Computed values

the reaction SiH3SiH2SiH2* → SiH3SiH2* + SiH2* on Mo/Si-terminated tetragonal MoSi2(110) was studied in harmonic transition-state theory on optB88-vdW//rev-vdW-DF2 (remark: the same calculation in rev-vdW-DF2 missed its lab check on barriers; an adsorbate has partly split), where its log10 of the backward rate constant in s⁻¹ (300 °C, per site at unit coverages) equals 8.1. the surface reaction HCOOH_ads → HCOO_ads + H_ads on Ru(10-15) with 5.9 × 10¹⁴ cm⁻² of preadsorbed C2H5 (A = 1.35 nm²) was studied in harmonic transition-state theory on RPBE//rev-vdW-DF2 (remark: the layer rearranges into a higher form than its reference, and a lower one may exist; the layer has a lower arrangement that the search missed; the search may have missed a lower arrangement of the layer; the reactant is unbound in this method, so this means little), where its log10 of the forward rate constant in s⁻¹ (200 °C) equals 11.3, its log10 of the forward rate constant in s⁻¹ (300 °C) equals 11.6 and its log10 of the forward rate constant in s⁻¹ (400 °C) equals 11.9.